compound & symmetry & theory & result \\
\hline
LiBaLaS$_3$ & Pnma, orthorhombic & r²SCAN & average Bader charge of Li 0.87 e; average Bader charge of Ba 1.47 e; average Bader charge of La 1.94 e; average Bader charge of S -1.43 e \\
K$_2$B$_{12}$F$_{12}$·4H$_2$O & P$\bar{1}$, triclinic & r²SCAN & closest H–O contact distance 0.96 Å; closest B–F contact distance 1.38 Å; closest K–O contact distance 2.66 Å \\
Ti$_6$Zn$_2$CN & Fm$\bar{3}$m, cubic & r²SCAN & E$_f$ -0.78 eV/atom \\
Na$_4$YNp$_3$Se$_8$ & R$\bar{3}$m, rhombohedral & r2SCAN+rVV10 & electric field gradient V$_{zz}$ at Y 0.69 ×10²¹ V/m²; Y quadrupolar asymmetry parameter η$_Q$ 0.00 \\
Ni(H$_2$PO$_4$)$_2$·2H$_2$O & P2$_1$/c, monoclinic & HSE & computed lowest direct bandgap 6.09 eV \\
CaCuW$_2$O$_8$ & P$\bar{1}$, triclinic & r²SCAN & 24 component of the elastic stiffness tensor in Voigt notation -31.8 GPa; 25 component of the elastic stiffness tensor in Voigt notation -22.0 GPa; 26 component of the elastic stiffness tensor in Voigt notation -11.3 GPa; 34 component of the elastic stiffness tensor in Voigt notation -9.9 GPa; 35 component of the elastic stiffness tensor in Voigt notation 14.5 GPa; 36 component of the elastic stiffness tensor in Voigt notation -5.3 GPa \\
WMoTe2Se2 & P3m1 & r2SCAN+rVV10 & m$_h$ (∥ ab) 0.60 m₀ \\
cesium dysprosium thulium selenide (Cs3Dy2TmSe6) & C2/m & r2SCAN+rVV10 shifted to the HSE06 gap & index of refraction at 589 nm for light polarized perpendicular to the ab-plane 2.36; index of refraction for b-polarized light (589 nm) 2.45; real part of the refractive index for E ∥ a at 589 nm 2.45 \\
La$_8$Sb$_3$P$_3$ & C2, monoclinic & r2SCAN+rVV10 & average Bader volume of La 24.6 Å^3; average Bader volume of Sb 39.5 Å^3; average Bader volume of P 31.3 Å^3 \\
Cu$_2$InSnS$_4$ & I$\bar{4}$2m, tetragonal & r²SCAN & average Bader volume of Cu 14.5 Å^3; average Bader volume of In 19.2 Å^3; average Bader volume of Sn 23.3 Å^3; average Bader volume of S 26.3 Å^3 \\
K2GdIrO6 & Fm-3m & r²SCAN & bare intraband plasma frequency ħω_p 1.92 eV; position of the lowest plasmon resonance 0.72 eV; extent of the optically clear region above the plasmon energy 0.34 eV; solar energy absorption of an opaque layer 71 %; luminous transmittance T$_{lum}$ for a 10 nm thin film 45 %; average imaginary part of the interband relative permittivity (800–2500 nm) 2.1 \\
Y$_2$CuGaGe$_2$ & Pmm2, orthorhombic & r²SCAN & interband imaginary permittivity ε″ at 0.5 eV 27; interband imaginary permittivity ε″ at 0.75 eV 16; interband imaginary permittivity ε″ at 1 eV 13; interband imaginary permittivity ε″ at 1.25 eV 14; interband imaginary permittivity ε″ at 1.5 eV 21; interband imaginary permittivity ε″ at 2 eV 19 \\